Calculated properties

Formula	Symmetry	Method	Remark	Mean bond length between the Sn site and its 6 nearest neighbours [angstrom]
monoclinic Ag2PbSnS4	C2/m	PBE	-	2.734
monoclinic HfSn2GeO8	Cm	PBE	-	2.083
monoclinic SnZrSe3Te	P21/m	PBE+D3(BJ)	-	2.848
orthorhombic Sr2SnTiO6	Pmm2	PBEsol	doubtful	2.014
HfSnS4	C2/m	PBE+D3(BJ)	-	2.580
monoclinic Pb3SnTi2O9	Cm	LDA	-	2.042
monoclinic SnPtS4	C2/m	r2SCAN+rVV10	-	2.556
monoclinic NaLiLa2Sn4O12	Pm	PBEsol	-	2.075
Sn2SeTe	Cm	r2SCAN	-	3.141
monoclinic ZrSnO4	P2/c	PBE	-	2.101
monoclinic CeSnO4	C2/c	PBEsol	-	2.097
monoclinic HfZrSn2O8	P2	r2SCAN	-	2.081
Sn3SiO8	C2/m	PBE	-	2.083
monoclinic TaSnS4	P2/m	r2SCAN+D3(BJ)	-	2.596
monoclinic Sn5Zn2O7	C2/m	PBEsol	-	2.511
Sn3ZrSe6Te2	Pm	PBE+D3(BJ)	-	2.805